Task: estimate the GGA-PBEsol result for Fe<sub>3</sub>VTa<sub>2</sub> (R-3m, No. 166).
Answer: DOS within ~0.4 eV of E<sub>F</sub> 1.213 states/eV per atom, electron spin polarization in an energy window around E<sub>F</sub> -12.03 %, polycrystalline shear modulus in the Voigt-Reuss-Hill approximation 97.84 GPa, Hill-averaged Young's modulus 258.2 GPa, elastic tensor component C<sub>11</sub> 413.5 GPa and elastic tensor component C<sub>12</sub> 169.8 GPa

Task: estimate the HSE result for AlMo<sub>2</sub>WC<sub>2</sub> (P6<sub>3</sub>/mmc, No. 194).
Answer: DOS within ~0.4 eV of E<sub>F</sub> 0.559 states/eV per atom

Task: estimate the r2SCAN+rVV10 result for ordered TiS<sub>0.5</sub>Se<sub>1.25</sub>Te<sub>0.25</sub> (P3m1, No. 156).
Answer: DOS within ~0.4 eV of E<sub>F</sub> 0.353 states/eV per atom

Task: estimate the PBEsol+D3(BJ) result for Cu<sub>4</sub>CdCaO<sub>6</sub> (Pmm2, No. 25) (-3% isotropic strain within the (100) plane).
Answer: DOS within ~0.4 eV of E<sub>F</sub> 0.296 states/eV per atom

Q: What does r²SCAN give for ordered Cu<sub>5</sub>Sn<sub>0.5</sub>Ge<sub>0.5</sub> (C2/m, No. 12)?
A: The DOS within ~0.4 eV of E<sub>F</sub> is 0.276 states/eV per atom.

Task: estimate the GGA-PBEsol result for Ti<sub>2</sub>Zr<sub>2</sub>CN (Cmmm, No. 65).
Answer: DOS within ~0.4 eV of E<sub>F</sub> 0.588 states/eV per atom, highest Γ-point phonon frequency of the simulation cell 651.6 cm-1 and mixing enthalpy with respect to Cmmm Zr<sub>4</sub>CN and Cmmm Ti<sub>4</sub>CN 4.431 meV atom⁻¹

Task: estimate the GGA-PBEsol result for AgCuCa<sub>10</sub> (I4/mmm, No. 139) (-2.4% isotropic strain within the (110) plane).
Answer: DOS within ~0.4 eV of E<sub>F</sub> 1.002 states/eV per atom, E<sub>strained</sub> − E<sub>unstrained</sub> 5.576 meV atom⁻¹ and mean in-plane stress (negative in compression) -1.185 GPa

Task: estimate the GGA-PBEsol result for Sr3CuAg2As3 (R32).
Answer: DOS within ~0.4 eV of E<sub>F</sub> 0.219 states/eV per atom, polycrystalline shear modulus in the Voigt-Reuss-Hill approximation 34.02 GPa, Hill-averaged Young's modulus 85.63 GPa, highest Γ-point phonon frequency of the simulation cell 224.9 cm-1, mixing enthalpy with respect to P-6m2 SrCuAs and P-6m2 SrAgAs -1.181 meV atom⁻¹ and ν (Hill average) 0.259

Q: What does HSE give for Ta3NbAs4O4 (P1)?
A: The DOS within ~0.4 eV of E<sub>F</sub> is 0.226 states/eV per atom.

Q: What does r²SCAN give for Zn<sub>3</sub>HfLi<sub>2</sub> (P4/mmm, No. 123)?
A: The DOS within ~0.4 eV of E<sub>F</sub> is 0.458 states/eV per atom.

Q: What does optPBE-vdW give for Ca4TeSI2 (P2/m)?
A: The DOS within ~0.4 eV of E<sub>F</sub> is 0.511 states/eV per atom.

Task: estimate the TM result for TaTi<sub>7</sub>C<sub>4</sub> (R3m, No. 160).
Answer: DOS within ~0.4 eV of E<sub>F</sub> 0.570 states/eV per atom

Q: What does PBEsol+SOC give for Ni<sub>2</sub>CoSc<sub>3</sub> (P4/mmm, No. 123)?
A: The DOS within ~0.4 eV of E<sub>F</sub> is 0.667 states/eV per atom, the maximum spin magnetic moment on a single atom is 0.375 Bohr magnetons and the largest magnitude of the atomic orbital moment μ<sub>L</sub> is 0.023 Bohr magnetons.

Q: What does LDA give for Y<sub>6</sub>C<sub>3</sub>Se<sub>2</sub>S (C2/m, No. 12)?
A: The DOS within ~0.4 eV of E<sub>F</sub> is 0.146 states/eV per atom.

Task: estimate the AM05 result for ZnCuHfMg (Imm2, No. 44).
Answer: DOS within ~0.4 eV of E<sub>F</sub> 0.366 states/eV per atom

Q: What does r²SCAN give for Sn<sub>6</sub>Cu<sub>3</sub>NiCo<sub>2</sub> (R-3, No. 148) (under 8 GPa pressure)?
A: The DOS within ~0.4 eV of E<sub>F</sub> is 0.485 states/eV per atom.